Computed values

gaseous NHCl⁺, triplet, cation of: chlorohydridonitrogen
functional: ωB97M-V//ωB97X-D3(BJ)
remark: the singlet is spin-contaminated, so the true gap may differ much; a ground state's spin is unsure
electronic energy of the singlet relative to the triplet: 0.01 eV

gaseous Fe(dmbd)(CO)2, name: dicarbonyl(2,3-dimethylbutadiene)iron
functional: PBE0-D3(BJ)//ωB97X-D3(BJ)
remark: a ground state's spin is unsure
electronic energy of the singlet relative to the triplet: 0.14 eV

gaseous MoF3Cl2⁻, triplet, anion of: dichlorotrifluoromolybdenum
functional: B2GP-PLYP-D3(BJ)//ωB97X-D3(BJ)
remark: the singlet is spin-contaminated, so the true gap is probably about twice this
electronic energy of the singlet relative to the triplet: 0.37 eV

gaseous Ir(EtCp), name: (ethylcyclopentadienyl)iridium
functional: PBE0-D3(BJ)//ωB97X-D3(BJ)
electronic energy of the singlet relative to the triplet: 0.31 eV

gaseous OsS2, name: osmium disulfide
functional: r²SCAN-D4//ωB97X-D3(BJ)
remark: the singlet is spin-contaminated, so the true gap is probably about twice this
electronic energy of the singlet relative to the triplet: 0.18 eV

gaseous RhFCl⁺, triplet, cation of: chlorofluororhodium
functional: ωB97M-V//ωB97X-D3(BJ)
remark: the singlet is spin-contaminated, so the true gap is probably about twice this; a ground state's spin is unsure
electronic energy of the singlet relative to the triplet: 0.29 eV

gaseous CN⁺, triplet, cation of: cyano radical
functional: ωB97M-V//ωB97X-D3(BJ)
remark: the singlet is spin-contaminated, so the true gap is probably about twice this
electronic energy of the singlet relative to the triplet: 0.38 eV

gaseous MoO(NH2)⁺, triplet, cation of: amidooxomolybdenum
functional: B2GP-PLYP-D3(BJ)//ωB97X-D3(BJ)
remark: the singlet is spin-contaminated, so the true gap is probably about twice this
electronic energy of the singlet relative to the triplet: 0.23 eV

gaseous Ni(OAc)2, name: bis(acetato)nickel
functional: B2GP-PLYP-D3(BJ)//ωB97X-D3(BJ)
remark: the singlet is spin-contaminated, so the true gap may differ much; a ground state's spin is unsure
electronic energy of the singlet relative to the triplet: 0.22 eV

gaseous SiN⁺, triplet, cation of: silicon mononitride
functional: B2GP-PLYP-D3(BJ)//ωB97X-D3(BJ)
remark: the singlet is spin-contaminated, so the true gap is probably about twice this
electronic energy of the singlet relative to the triplet: 0.52 eV

gaseous Ru(acac)3⁺, triplet, cation of: tris(acetylacetonato)ruthenium
functional: PBE0-D3(BJ)//ωB97X-D3(BJ)
remark: the singlet is spin-contaminated, so the true gap is probably about twice this
electronic energy of the singlet relative to the triplet: 0.26 eV

gaseous WF4(OH)⁻, triplet, anion of: tetrafluoro(hydroxo)tungsten
functional: r²SCAN-D4//ωB97X-D3(BJ)
remark: the singlet is spin-contaminated, so the true gap may differ much; a ground state's spin is unsure
electronic energy of the singlet relative to the triplet: -0.03 eV

gaseous RhMeCl⁺, triplet, cation of: chloro(methyl)rhodium
functional: PBE0-D3(BJ)//ωB97X-D3(BJ)
remark: the singlet is spin-contaminated, so the true gap is probably about twice this
electronic energy of the singlet relative to the triplet: 0.27 eV

gaseous WCl2Br3⁻, triplet, anion of: tribromodichlorotungsten
functional: r²SCAN-D4//ωB97X-D3(BJ)
remark: the singlet is spin-contaminated, so the true gap is probably about twice this
electronic energy of the singlet relative to the triplet: 0.33 eV

gaseous RuMe2, name: dimethylruthenium
functional: r²SCAN-D4//ωB97X-D3(BJ)
remark: the singlet is spin-contaminated, so the true gap is probably about twice this
electronic energy of the singlet relative to the triplet: 0.34 eV

gaseous MoCp(NO), name: (cyclopentadienyl)(nitrosyl)molybdenum
functional: r²SCAN-D4//ωB97X-D3(BJ)
remark: a ground state's spin is unsure
electronic energy of the singlet relative to the triplet: 0.18 eV
electronic energy of the quintet relative to the triplet: 0.44 eV

gaseous SiF⁻, triplet, anion of: fluorosilylidyne radical
functional: B2GP-PLYP-D3(BJ)//ωB97X-D3(BJ)
remark: the singlet is spin-contaminated, so the true gap is probably about twice this
electronic energy of the singlet relative to the triplet: 0.21 eV

gaseous Ga(OH2)⁻, triplet, in loosely held pieces, anion of: aquagallium
functional: B2GP-PLYP-D3(BJ)//ωB97X-D3(BJ)
remark: the singlet is spin-contaminated, so the true gap is probably about twice this
electronic energy of the singlet relative to the triplet: 0.16 eV

gaseous Te(SiH3)⁺, triplet, cation of: (silyl)tellurium
functional: B2GP-PLYP-D3(BJ)//ωB97X-D3(BJ)
remark: the singlet is spin-contaminated, so the true gap is probably about twice this
electronic energy of the singlet relative to the triplet: 0.38 eV

gaseous Co(allyl), name: (allyl)cobalt
functional: ωB97M-V//ωB97X-D3(BJ)
remark: the singlet is spin-contaminated, so the true gap is probably about twice this
electronic energy of the singlet relative to the triplet: 0.49 eV

gaseous SnMe⁻, triplet, anion of: methyltin
functional: B2GP-PLYP-D3(BJ)//ωB97X-D3(BJ)
remark: the singlet is spin-contaminated, so the true gap is probably about twice this
electronic energy of the singlet relative to the triplet: 0.22 eV

gaseous CCl⁻, triplet, anion of: chloromethylidyne radical
functional: PBE0-D3(BJ)//ωB97X-D3(BJ)
remark: the singlet is spin-contaminated, so the true gap is probably about twice this
electronic energy of the singlet relative to the triplet: 0.34 eV

gaseous C2H⁺, triplet, cation of: ethynyl radical
functional: r²SCAN-D4//ωB97X-D3(BJ)
remark: the singlet is spin-contaminated, so the true gap is probably about twice this
electronic energy of the singlet relative to the triplet: 0.55 eV

gaseous Mo(O)HCl, name: chlorohydridooxomolybdenum
functional: B2GP-PLYP-D3(BJ)//ωB97X-D3(BJ)
remark: the singlet is spin-contaminated, so the true gap is probably about twice this
electronic energy of the singlet relative to the triplet: 0.31 eV

gaseous TiMeCl, name: chloro(methyl)titanium
functional: PBE0-D3(BJ)//ωB97X-D3(BJ)
remark: the singlet is spin-contaminated, so the true gap is probably about twice this
electronic energy of the singlet relative to the triplet: 0.39 eV

gaseous NbBr2⁺, triplet, cation of: niobium dibromide
functional: PBE0-D3(BJ)//ωB97X-D3(BJ)
remark: the singlet is spin-contaminated, so the true gap is probably about twice this
electronic energy of the singlet relative to the triplet: 0.34 eV

gaseous HfCp⁻, triplet, anion of: (cyclopentadienyl)hafnium
functional: r²SCAN-D4//ωB97X-D3(BJ)
remark: more diffuse functions might bind the anion more
electronic energy of the singlet relative to the triplet: 0.36 eV

gaseous OsMe2, name: dimethylosmium
functional: ωB97M-V//ωB97X-D3(BJ)
remark: the singlet is spin-contaminated, so the true gap is probably about twice this
electronic energy of the singlet relative to the triplet: 0.39 eV

gaseous RuH⁻, triplet, anion of: ruthenium monohydride
functional: r²SCAN-D4//ωB97X-D3(BJ)
remark: the singlet is spin-contaminated, so the true gap is probably about twice this
electronic energy of the singlet relative to the triplet: 0.46 eV

gaseous ZrCp2, name: bis(cyclopentadienyl)zirconium
functional: B2GP-PLYP-D3(BJ)//ωB97X-D3(BJ)
remark: the singlet is spin-contaminated, so the true gap is probably about twice this
electronic energy of the singlet relative to the triplet: 0.11 eV

gaseous IrO⁻, triplet, anion of: iridium monoxide
functional: r²SCAN-D4//ωB97X-D3(BJ)
remark: the singlet is spin-contaminated, so the true gap is probably about twice this
electronic energy of the singlet relative to the triplet: 0.26 eV

gaseous WMe3⁺, triplet, cation of: trimethyltungsten
functional: ωB97M-V//ωB97X-D3(BJ)
remark: the singlet is spin-contaminated, so the true gap may differ much; a ground state's spin is unsure
electronic energy of the singlet relative to the triplet: 0.09 eV